Computed values

With B1WC, we obtain for RuMg2H6 [Fm-3m] a calculated bandgap of 4.38 eV.